Computed values

According to HSE03, HfZrGe2O8 (C222, No. 21) has a calculated band gap E_g of 4.52 eV.

According to DFT (PBE), Sc2InGaO6 (R3, No. 146) (+1.5% isotropic strain within the (0001) plane) has a lattice constant a of 5.413 angstrom, a c-axis lattice parameter of 14.13 angstrom, a mass density of 5.146 g/cm^3, an average nearest-neighbor distance of 2.054 angstrom, a minimum first-shell distance around Sc of 2.079 angstrom and a first-shell Sc bond distance (max.) of 2.217 angstrom.

According to PET-OMat-S (machine-learned potential), ZrHfGeN (R3m, No. 160) (uniaxial strain ∥ [0001]: +1.5%) has an E_strained − E_unstrained of 1.205 meV/atom and a uniaxial tensile stress (negative in compression) of 1.638 GPa.

According to DFT (PBEsol), a two-dimensional (2D) nanosheet of MoTe2 has an IP of 4.94 eV.